DFT results

Formula & Case & Method & Remark & Average energy change of the reaction per molecule [eV] & Reaction energy for returning the most weakly bound molecule to the layer [eV] \\
\hline
amorphous Si3N4 with 4.3 NH2 and 4.3 NH per nm² & full inhibitor layer of 1,2-ethanedithiol (bound by ethanedithiol + NH2* → C2H5S2* + NH3), 1.16 nm² cell, 3.4 molecules per nm² & r2SCAN+rVV10 & this method missed its lab check on layers' densities and losses; one patch of a glass that a learned potential made; the slab has a lower form; this layer may not form & -0.29 & -0.26 \\